Within scalar-relativistic Hartree-Fock, a free pair of neutral nitrogen and potassium atoms (lowest-energy state found, zero impact parameter, as a function of c.m. collision energy) (remark: not checked against measurements) is found to have a distance of closest approach at 1000 eV of 0.3348 Å and a distance of closest approach at 3000 eV of 0.2025 Å.

Within B2GP-PLYP-D3(BJ)//ωB97X-D3(BJ), cleavage of the OsOF3–F bond in gas-phase OsOF4 (remark: not checked against measurements) is found to have a BDE at 0 K of 3.74 eV.

Within r2SCAN+rVV10, a surface Al atom (bonded to 4 O, and to O of the adsorbate; 3.2 Å below the adsorbate-free surface's top heavy atom; one of 2 alike) beside reacted MeCHO (bonded to the surface, from which H2O came loose) on Al2O3 (amorphous, 7.2 surface OH per nm²) (coverage 0.90 × 10¹⁴ cm⁻²) (remark: one small patch, and a learned potential made the glass; the surface is metastable, as it has a lower form; other products may be lower) is found to have a shortest Al–O bond length of 1.76 Å, a maximum bond distance r_max(Al–O) of 2.16 Å and a bond length between surface Al and adsorbate O of 1.89 Å.

Within rev-vdW-DF2, AlH(Me-amd) adsorbed on Al-terminated θ-CuAl2(001) (Me-amd: N,N'-dimethylacetamidinate) is found to have a shortest adsorbate-surface Al-Al bond length of 2.61 Å, a shortest interfacial N–Al bond, adsorbate N to surface Al of 1.97 Å, a shortest interfacial C–Al bond, adsorbate C to surface Al of 2.11 Å, an Al–N bond length in the adsorbate of 1.97 Å, a r_max(C–N), adsorbate-internal bonds of 1.54 Å and an Al–C bond length in the adsorbate of 2.55 Å.

Within r2SCAN-D4 on a saddle from the learned potential OrbMol-v2, the gas-phase protolysis Ru(CH3)Cp(CO)2 + HCl → RuCpCl(CO)2 + CH4 (remark: not checked against measurements; DFT didn't confirm this saddle) is found to have a ΔEel(separated reactants → TS) for step 2 of 2 on the singlet potential energy surface of 65.4 kJ mol⁻¹.

Within PBEsol on HSE06 geometries, the V_Si–V_O complex in sinoite (N2OSi2) (charge 0, spin 1, about C1 symmetry, nucleus: N with 2 Si at 1.65 to 1.66 Å, 3.04 Å from the atom with the most spin) (remark: the ground state is unsure) is found to have an a_iso(¹⁴N) of 29.2 MHz, a dipolar hyperfine coupling T of ¹⁴N (A∥ = A_iso + 2T) of 6.36 MHz, a ¹⁴N NQCC of -2.16 MHz and a net unpaired spin inside the atomic Voronoi polyhedron of 0.295 electrons.

Within PBE0-D3(BJ)/SMD//B3LYP-D4 with 12 explicit outer waters, the half-reaction [SnF2(OH)3(H2O)]⁻(aq) + 2 H⁺(aq) + 2 e⁻ → [SnF2(OH)]⁻(aq) + 3 H2O (remark: the method's mean absolute error on like measurements is 0.19 V) is found to have a standard potential E° vs. SHE of 0.27 V.

Within r2SCAN meta-GGA, an In atom (bonded to 6 O; 3.28 Å from the defect) at interstitial H (charge -1; as a hydroxyl; nearest metals In at 2.4 Å, Ga at 2.5 Å, In at 2.5 Å, In at 2.7 Å and Ga at 3.0 Å) in In-Ga-O in the amorphous phase (In:Ga at. ratio 1:1) (remark: such values missed their lab check, which had only other elements; a learned potential made the glass; metals trap two of the electrons, and in HSE06 such forms are almost never as stable as charge +1; includes a lasting rearrangement of the glass) is found to have a ¹¹⁵In NMR quadrupolar coupling parameter C_Q of -318 MHz and a ηQ of 0.49.